Formula; Symmetry; Theory; Result
Pt₄Sb₄ScY₃; P4̄3m; PET-OMAD-S (machine-learned potential); "shear modulus (Hill average) 51.36 GPa; Young's modulus (Hill average) 132.4 GPa; highest zone-centre vibration of the computed cell 226.9 cm⁻¹; energy of mixing from YPtSb and ScPtSb in the F-43m structure 6.099 meV/atom; Poisson's ratio (Hill average) 0.289; longitudinal speed of sound in a polycrystal 4.237 km/s"
CsRb2RhF6; R-3; LDA; "shear modulus (Hill average) 5.95 GPa; Young's modulus (Hill average) 16.97 GPa; elastic constant C11 66.04 GPa; elastic constant C12 42.52 GPa; elastic constant C13 25.60 GPa; elastic constant C33 41.92 GPa"
Ba2AgCuP2; P-6m2; PET-OMat-S (machine-learned potential); "shear modulus (Hill average) 31.51 GPa; Young's modulus (Hill average) 78.97 GPa; elastic constant C11 102.3 GPa; elastic constant C12 38.06 GPa; elastic constant C13 28.65 GPa; elastic constant C33 87.35 GPa"
RaSe₂Sr; R3̄m; PET-MAD-S 1.6 (machine-learned potential); "shear modulus (Hill average) 24.74 GPa; Young's modulus (Hill average) 60.97 GPa; elastic constant C11 68.50 GPa; elastic constant C12 20.17 GPa; elastic constant C13 25.17 GPa; elastic constant C33 63.54 GPa"